First-principles data

Within rev-vdW-DF2, Rh(chd) adsorbed on Rh(111) (chd: 1,3-cyclohexadiene) is found to have a shortest Rh(adsorbate)–Rh(surface) bond length of 2.54 Å, a longest Rh-C bond length in the adsorbate of 2.17 Å and a max. C-C bond length (adsorbate) of 1.55 Å.